Simulation summary

Within r²SCAN, LaFeSiN in P4/nmm is found to have a volume dependence of the magnetic moment, ∂ln m/∂ln V of 1.37 and an incompressibility K of 137 GPa.

Within r²SCAN, CoLi4H6 in P4/mnc, #128 is found to have a volume dependence of the magnetic moment, ∂ln m/∂ln V of -0.01 and an incompressibility K of 31.0 GPa.